First-principles data

At the DD-PBE0 level, an interstitial O2 in amorphous InGaZnO_x (In:Ga:Zn = 5:1:3) (at a site beside a void where it rests at charge -1 as a superoxide ion, with O bonded to In at 2.46 Å, and O bonded to Zn at 2.09 Å, Zn at 2.16 Å) (remark: a learned potential made the glass; not checked against measurements, and a related check on crystals missed; one site in one model) shows a (-1/-2) CTL below the CBM of 0.52 eV.